clean Mo(110), reaction MoO2Cl2 → MoO2Cl* + Cl* at a full inhibitor layer of hexanethiol (bound by HexSH → C6H13* + S* + ½ H2; 2.6 per nm²), 1.54 nm² cell by r²SCAN+rVV10 (remark: not checked against measurements; the inhibitors move aside, over an unknown barrier) → energy of the adsorbed products relative to the separated reactants -2.59 eV